Task: estimate the LAK on r²SCAN geometries result for a Zn atom (bonded to 4 O; 2.83 Å from the defect) at an O vacancy (charge 0; the missing O was bonded to 1 In, 1 Ga and 2 Zn; nearest metals In at 1.6 Å, Zn at 1.8 Å, Ga at 2.3 Å, Zn at 2.8 Å and Ga at 3.4 Å) in non-crystalline InGaZnO₄ formed by cooling at 270 kelvin per picosecond (remark: such values missed their lab check; a learned potential made the glass).
Answer: quadrupole coupling C_Q of ⁶⁷Zn 22.2 MHz